Computed values

trigonal SnZrSe3Te (space group P3m1); rVV10; N(E) within ~0.2 eV of EF: 0.146 states/eV per atom; GH: 17.00 GPa; Young's modulus E in the Hill approximation: 43.52 GPa; C11: 85.92 GPa; C12: 25.06 GPa; C13: 15.61 GPa